When the dissociation of Al(CH$_{3}$CH(CH$_{2}$)CH$_{3}$)3Cl* into Al(CH$_{3}$CH(CH$_{2}$)CH$_{3}$)3* and Cl* on Al/Ru-terminated RuAl(110) is calculated with r2SCAN+rVV10//rev-vdW-DF2 (remark: the same calculation in rev-vdW-DF2 missed its lab check; the barrier may be too low, as DFT didn't follow the whole path; the slab's lower magnetic state isn't used), the E$_{TS}$ − E$_{IS}$, with the adsorbed reactant as initial state is 0.41 eV.
We ran G0W0 from r2SCAN + r2SCAN+rVV10 relaxation energies on As in an interstitial position in h-boron nitride (remark: a lower state may be missing; an unsure finite-size correction; the host's gap may be too narrow; not converged with the cell's size; not checked against measurements) and found that its (-/3-) thermodynamic transition level above the valence band edge is 5.22 eV.
We ran r²SCAN on an O atom (bonded to 3 In and 1 Zn at 1.97 to 2.25 Å) in amorphous InGaZnO_x (In/Ga/Zn molar ratio 5/1/3) (defect-free quenched configuration #5) (remark: such values missed their lab check; a learned potential made the glass) and found that its C_Q(¹⁷O) is -1.93 MHz and its electric-field-gradient (EFG) asymmetry η is 0.87.
When a Ga atom (bonded to 4 O; 2.76 Å from the defect) at an O vacancy (charge +2; the missing O was bonded to 2 Ga and 1 Zn; nearest metals Ga at 2.1 Å, Ga at 2.4 Å, Ga at 2.8 Å, Ga at 3.0 Å and Zn at 3.2 Å) in amorphous InGaZnO_x (In/Ga/Zn molar ratio 1/4/1) is calculated with r²SCAN (remark: such values missed their lab check; a learned potential made the glass), the C_Q (e²qQ/h) of ⁷¹Ga is 13.7 MHz and the electric-field-gradient (EFG) asymmetry η is 0.09.
We ran rev-vdW-DF2 on the band of the Si-O stretch of OH bonded to Al and Si (one mode per cell) at the reacting site before the step Al-O-H* + HfCl4 → Al-O-HfCl3* + HCl (earlier: AlMe3 monomer binds at O-H and loses Me as CH4, then H2O replaces the grafted group's Me with OH, releasing CH4 (twice)) on α-cristobalite SiO2(101) with 4.9 single silanols per nm² (1.6 nm² cell) (remark: not checked against measurements; less sure, as it couples to atoms that were held) and found that its IR intensity per cell with the field normal to the surface is 17 km/mol.
We ran PBEsol on HSE06 geometries on O-site N adjacent to O-site F in cubic yttria (space group Ia$\bar{3}$, No. 206) (charge +1, spin 1/2, about C1 symmetry, nucleus: F with 4 Y at 2.33 to 2.53 Å, part of the defect, 2.96 Å from the atom with the most spin) and found that its local spin population from Voronoi analysis is 0.000 electrons.
We ran HSE06 on r2SCAN geometries on an O atom (bonded to 4 Zn; 2.89 Å from the defect) at interstitial H (charge -1; as H on metal; nearest metals Zn at 1.6 Å, Ga at 2.6 Å, Zn at 2.7 Å, Zn at 3.0 Å and Ga at 3.0 Å) in gallium zinc oxide (amorphous, 1 Ga per 5 Zn) (remark: such values missed their lab check; a learned potential made the glass; usually not the lowest form at this charge; includes a lasting rearrangement of the glass) and found that its C_Q(¹⁷O) is -1.65 MHz.
We ran harmonic transition-state theory on optB88-vdW//rev-vdW-DF2 on SiH$_{2}$Cl$_{2}$* → SiHCl$_{2}$* + H* on a CoSi(100) slab (Co/Si-terminated) with a preadsorbed Cp coverage of 1.9 nm⁻² (supercell area of 1.56 nm²) (remark: the same calculation in rev-vdW-DF2 missed its lab check on clean surfaces' barriers) and found that its base-10 logarithm of the forward reaction rate constant in s⁻¹ at 200 °C is 10.7, its base-10 logarithm of the forward reaction rate constant in s⁻¹ at 300 °C is 11.2, its base-10 logarithm of the forward reaction rate constant in s⁻¹ at 400 °C is 11.6, its 300 °C reverse rate constant per site at unit coverages, log10(k/s⁻¹) is 11.1 and its common logarithm of the reaction probability per surface collision from the gas phase at 300 °C, layer blocking not included is 0.0.
When an ordered monolayer of the phosphonic acid C4H11O3P (R-PO(OH)2 → RPO3H* + H*, R = butyl, H* on a surface anion) on bare β-Ga2O3(010) (2.91 molecules per nm², 2 per cell) is calculated with rev-vdW-DF2 (remark: this kind of calculation missed its lab check; such tilts were far too large; protons moved, so the layer isn't quite the equation's product; includes a rearrangement of the surface), the average tail tilt angle from the surface normal is 59 degrees.
When WCl$_{5}$ on the Si-terminated tetragonal WSi$_{2}$(112) surface at an initial I coverage of 5.6 atoms/nm² (supercell area of 1.24 nm²) is calculated with r2SCAN+rVV10//rev-vdW-DF2 (remark: the layer has a lower arrangement that the search missed; may include a further rebuilding of the surface; a rough estimate, and no saddle; the path's top lies elsewhere), the barrier to passage of the molecule through the surface layer, measured from the gas phase is 0.40 eV.
When an ordered monolayer of the thiol C6HF5S (R-SH → RS* + H*, R = pentafluorophenyl, H* on a surface anion) on bare ZnO(10$\bar{1}$0) in the wurtzite structure (molecular coverage 2.39 nm⁻², 2 per periodic cell) is calculated with BEEF-vdW on rev-vdW-DF2 geometries (remark: not checked against measurements), the SAM formation energy per molecule vs the unfunctionalized surface and gas-phase precursor (negative if exothermic) is -2.09 eV.
We ran harmonic transition-state theory on optB88-vdW//rev-vdW-DF2 on the reaction (CH3)2NNH2* → CH3N(CH2)NH2* + H* on Mo(110) precovered with 10.7 NH per nm² (1.12 nm² cell) (remark: the same calculation in rev-vdW-DF2 missed its lab check on clean surfaces' barriers; may be too fast, as any rise to the separated fragments isn't counted) and found that its base-10 logarithm of the forward reaction rate constant in s⁻¹ at 200 °C is 0.2, its base-10 logarithm of the forward reaction rate constant in s⁻¹ at 300 °C is 2.0, its base-10 logarithm of the forward reaction rate constant in s⁻¹ at 400 °C is 3.3 and its common logarithm of the reaction probability per surface collision from the gas phase at 300 °C, layer blocking not included is -8.0.
When a neutral In atom on Si's site in otherwise bare Si(001)-2×1 surface with a full top layer of As atoms (2.36 nm² supercell) is calculated with r2SCAN+rVV10 (remark: this method missed its lab check; includes a rearrangement of the surface), the E(layer 3, under a dimer row) − E(layer 9) is 0.28 eV.
We ran r²SCAN on substitutional N on an O site with added F near the amorphous SiO$_{2}$/amorphous InGaZnO$_{4}$ interface (z = 1.3 Å into amorphous InGaZnO$_{4}$, with z = 0 at interface 1) (remark: one site in one model; its depth differs with its charge; not checked against measurements) and found that its binding energy E$_{b}$ referenced to an isolated F atom, positive for a bound state, with the defect charge unchanged at -1 is 3.45 eV and its binding energy of F relative to a free F atom (positive if bound), Fermi level at the CBM of amorphous InGaZnO$_{4}$ is 3.45 eV.
We ran r2SCAN+rVV10 on 4H-SiC(000-1), with one H on each top C atom, after adsorbing 6.1 HCl per nm² (0.98 nm² cell) (remark: a rebuilt layer, which a real surface needn't reach; on the hexagonally stacked one of this polytype's two terraces) and found that its mean net atomic charge (Bader) of added Cl with 1 Si neighbours is -0.77 e and its mean Cl-Si bond length for added Cl bonded to 1 Si is 2.050 Å.
When Ni(CH$_{2}$CHCH$_{2}$)$_{2}$ adsorbed on Ni-terminated δ-Ni$_{2}$Si(100) (axes b < a < c) precovered with 2.9 N(CH$_{3}$)$_{2}$ per nm² (supercell area of 1.05 nm²) is calculated with r2SCAN+rVV10//rev-vdW-DF2 (remark: the same calculation in rev-vdW-DF2 missed its lab check on clean surfaces; the layer rearranges into a higher form than its reference, and a lower one may exist; an adsorbed state may be short-lived), the ΔE$_{ads}$ (negative for stable adsorption) is -1.77 eV.
When a shorted capacitor of polar (Pca21) Hf0.5Zr0.5O2 (001) between W(110) electrodes (8 cation planes thick, ordered alloy, bcc W strained to fit the film, abrupt single-domain model, polarization counted from cubic fluorite, with Sc in place of all the outermost cations and 1/2 O removed for each outermost cation at its top interface, polarized away from the top interface, planes counted from the interface that the polarization points away from) is calculated with r2SCAN+rVV10 (remark: not checked against measurements), the plane-resolved DOS at E = E$_{F}$ in cation plane no. 1 is 0.056 per eV per cation, the plane-resolved DOS at E = E$_{F}$ in cation plane no. 2 is 0.0030 per eV per cation, the plane-resolved DOS at E = E$_{F}$ in cation plane no. 3 is 0.00027 per eV per cation, the plane-resolved DOS at E = E$_{F}$ in cation plane no. 4 is 2.4e-05 per eV per cation, the plane-resolved DOS at E = E$_{F}$ in cation plane no. 5 is 5.1e-05 per eV per cation and the plane-resolved DOS at E = E$_{F}$ in cation plane no. 6 is 0.00062 per eV per cation.
We ran r²SCAN on a zirconium–oxygen divacancy in HZO (space group Pc, No. 7) (on the O sublattice with 2 Hf and 1 Zr neighbours, average bond length 2.11 Å, total magnetization 0 μB for q = +2 and 1 μB for q = +1, in a metastable structure at q = +2) (remark: a lower electronic state was found; one charge would lose its carrier to a band; such energies were too low in their lab check) and found that its vertical emission energy for radiative electron capture at charge state +2 is 3.12 eV.
We ran transition-state theory with Eckart tunneling on r2SCAN-D4//ωB97X-D3(BJ) on the gas-phase protolysis Ru(C2H5)Cp(CO)2 + PH3 → Ru(PH2)Cp(CO)2 + C2H6 (remark: the same calculation in ωB97M-V missed its lab check on rates; part of the path wasn't followed, so the barrier may be higher) and found that its log₁₀ of the second-order rate constant (cm³ molecule⁻¹ s⁻¹) in the infinite-pressure limit at 100 °C is -37.2, its log₁₀ of the second-order rate constant (cm³ molecule⁻¹ s⁻¹) in the infinite-pressure limit at 200 °C is -32.2, its log₁₀ of the second-order rate constant (cm³ molecule⁻¹ s⁻¹) in the infinite-pressure limit at 300 °C is -28.9 and its log₁₀ of the second-order rate constant (cm³ molecule⁻¹ s⁻¹) in the infinite-pressure limit at 400 °C is -26.5.
When an ordered monolayer of the carboxylic acid C13H26O2 (R-COOH → RCOO* + ½ H2, R = dodecyl) on bare Ru(10$\bar{1}$0) surface is calculated with optB88-vdW on rev-vdW-DF2 geometries (remark: not checked against measurements; a small difference, which magnifies errors), the differential reaction energy per molecule from 3.49 to 4.36 molecules/nm² (negative = favorable) is -3.7 eV.
When Ni-site Zn in nickel disilicide (space group Fm$\bar{3}$m, No. 225) is calculated with optB86b-vdW on r2SCAN geometries (remark: not checked against measurements), the defect formation energy of dissolved Zn, chemical potentials fixed by bulk Zn and bulk Ni is 2.96 eV.
We ran HISS on an O vacancy near the HfO$_{2}$-on-Si(001) interface after S addition to the defect (0.3 Å deep in a-HfO$_{2}$ from interface 1 (top (001) surface of Si)) (remark: one site in one model; not checked against measurements) and found that its binding energy E$_{b}$ referenced to an isolated S atom, positive for a bound state, with the defect charge unchanged at +1 is 5.31 eV.
We ran ωB97M-V/SMD//B3LYP-D4 on the reaction of OH⁻(aq) with the low-k SiOCH model cluster Si(CH$_{3}$)(OH)$_{2}$-OSiH$_{3}$ that cleaves the Si–O bond (4 additional explicit water molecules, 1 M etchant, associative mechanism) (remark: this method missed its lab check) and found that its electronic complexation energy (reactant complex minus separated reactants) is -80.9 kJ/mol, its E$_{el}$(TS1, Si-O formation) − E$_{el}$(separated reactants) is -27.0 kJ/mol, its E$_{el}$(adduct intermediate) − E$_{el}$(separated reactants) is -56.3 kJ/mol, its E$_{el}$(TS2, Si–O cleavage) − E$_{el}$(separated reactants) is -42.2 kJ/mol and its electronic energy of the exit-channel complex relative to the separated-reactant asymptote is -83.0 kJ/mol.
We ran PBEsol on the band of the S-H stretch of SH bonded to Zn (mixed with the free S-H stretch of hydrogen-bonded SH2 bonded to Zn; one mode per cell) on (110) face of zinc-blende ZnS covered with one H$_{2}$S per outermost zinc atom, with one in three molecules dissociated into SH and H (1.2 nm² surface cell) and found that its harmonic vibrational frequency is 2580 cm⁻¹.